Simulation summary

Crystal & Space group & System & Method & Remark & Result & expt. \\
\hline
Rh2O3(II)-type gallia & - & - & DFT-r2SCAN & - & theoretical density 6.63 g/cc; decomposition energy (negative if stable) 77 meV/atom; cohesion energy 4.85 eV atom⁻¹ & Ga2O3 (C2/m): cohesive energy 4.94 eV per atom (heats of formation); Ga2O3 (α, R-3c): density 6480 kg/m³ \\
KMnFe4O8 & P2_1/c, no. 14 & - & r2SCAN+U & - & theoretical density 4.31 g/cc; decomposition energy (negative if stable) 60 meV/atom & - \\
In2Sb2Te3 & R-3m, no. 166 & - & HSE06 with spin-orbit coupling & - & calculated band gap Eg 0.00 eV & - \\
hexagonal FeInO3 & P63/mmc & - & r2SCANh & - & calculated band gap Eg 2.57 eV & - \\
(0001)-oriented Ir2Si3Te3 surface & R-3, no. 148 & - & r2SCAN+D4 & - & surface energy per unit area 1.06 J/m² & - \\
Li4SrLa3V6O18 & P4/mmm & - & DFT-r2SCAN & - & formation energy per atom -2.92 eV atom⁻¹ & - \\
Cs2NiAs2 & Cmcm, no. 63 & - & DFT-HSE06 & - & calculated band gap Eg 0.00 eV & - \\
AgAsTeO6 & P-31c, no. 163 & - & DFT-r2SCAN & - & formation energy per atom -1.01 eV atom⁻¹ & - \\
chalcopyrite beryllium silicon nitride & - & temperature: 300 & DFT-r2SCAN & - & lattice thermal conductivity along the c axis at 300 K (BTE, r2SCAN) 204.76 W m⁻¹ K⁻¹ & - \\
LiMn5Te6 & P-31m & - & DFT-r2SCAN & - & shear modulus 16 GPa; modulus of elasticity 43 GPa & - \\
gamma-CuBr & F-43m & - & DFT-r2SCAN & - & calculated smallest valence-to-conduction band separation at the same k-point 0.88 eV & band gap 2.94 eV (298 K) \\
Ag4CdFe2SnO8 & C2/m, no. 12 & - & DFT-r2SCAN & - & cell volume per atom 13.6 Å3/atom & - \\
Ra2BiAlO6 & Fm-3m, no. 225 & - & DFT-r2SCAN & - & net magnetization 0.00 μ_B/atom & - \\
Ti3O5 & P21/c & - & a test of r2SCAN+U's magnetic order (no splitting calculated) & not an altermagnet & average altermagnetic splitting ⟨ΔE⟩ from HSE06 0.000 eV & - \\
MgCd2Ge3P6 & I-42d, no. 122 & light: 520, lifetime: 1, gap: HSE06, bands: semilocal & HSE06, with r2SCAN's spin-orbit correction & - & calculated bandgap of the PV cell absorber 2.01 eV & - \\
MgScN & R-3m, no. 166 & - & DFT-r2SCAN & - & theoretical density 3.23 g/cc; decomposition energy (negative if stable) 669 meV/atom; cohesion energy 4.29 eV atom⁻¹; total density of states (TDOS) at EF 0.35 per eV per atom & - \\